Computed values

## amorphous Al2O3 with 7.2 OH per nm², reaction C10H23OSi* + H* → C10H24OSi at a full inhibitor layer of (dimethylamino)dimethyl(octyl)silane (bound by SiMe2(nOct)(NMe2) + H* → SiC10H23* + C2H7N; 2.7 per nm²), 1.11 nm² cell
transition-state theory on rev-vdW-DF2//r2SCAN+rVV10 results
remark: r2SCAN+rVV10 missed its lab check on layers' densities and losses; crowded by its periodic images; one patch of a glass that a learned potential made; the slab has a lower form
kB T² d ln k_fwd/dT at 250 °C: 0.22 eV
common logarithm of the forward-reaction rate coefficient in s⁻¹ at 250 °C: 10.9
log kb (base 10, backward reaction, s⁻¹) at 250 °C: 12.2

## amorphous HfO2 with 6.7 OH/nm², reaction C4H4N* + H* → pyrrole at a full inhibitor layer of pyrrole (bound by pyrrole + OH* → C4H4N* + H2O; 3.3 per nm²), 1.19 nm² of surface per supercell
transition-state theory on HSE06-D3(BJ)//r2SCAN+rVV10 results
remark: r2SCAN+rVV10 missed its lab check on layers' densities and losses; one patch of a glass that a learned potential made
kB T² d ln k_fwd/dT at 250 °C: 0.49 eV
common logarithm of the forward-reaction rate coefficient in s⁻¹ at 250 °C: 8.2
log kb (base 10, backward reaction, s⁻¹) at 250 °C: 11.3
Ea for desorption of the gaseous product (Arrhenius, 250 °C): 0.66 eV
250 °C desorption rate constant of the gaseous product, as log10(k/s⁻¹): 10.4